formula & space group & system & theory & remark & result \\
\hline
YPd2Al3 & #191 & - & r²SCAN & - & density of states within about 0.4 eV of the Fermi level 0.394 states/eV per atom \\
Au3TaSe4 & P-43m & neutral Se-on-Au antisite, 32-atom cell, from the pure elements & PET-OMat-S (machine-learned potential) & - & formation energy 2.44 eV \\
ZrNi2Si2 & #139 & Ag-for-Ni substitution, on 1 of 10 sublattice sites & LDA & doubtful: it includes the strain energy of another functional's geometry & substitution energy 1.95 eV \\
La10Ge3As3 & #157 & neutral vacant La site (next to 3 As, 3 Ge and 8 La), 48 atoms per supercell & LDA & - & density of states within about 0.4 eV of the Fermi level 0.939 states/eV per atom \\